[r²SCAN ΔSCF on r²SCAN+rVV10 geometries] Ru(0001) with a quarter monolayer of atomic oxygen adsorbed at hcp hollows in a (2×2) arrangement, surface Ru atom (bonded to 9 Ru, and to F of the adsorbate; 1.2 Å below the adsorbate-free surface's top heavy atom) beside intact adsorbed CF2, coverage 0.99 per nm² (remark: its lab check passed, but had no case like this; at best metastable, as a reacted form is lower): Ru 3d5/2 BE (vs. EF, one-point calibration to experiment) = 279.56 eV, binding energy offset of the ruthenium 3d5/2 photoemission peak from the substrate's own peak = -0.43 eV, initial-state part of BE(Ru 3d5/2) − BE(substrate Ru 3d5/2) = -0.36 eV, Ru 3d5/2 XPS shift due to final-state effects, measured from the substrate's own peak = -0.07 eV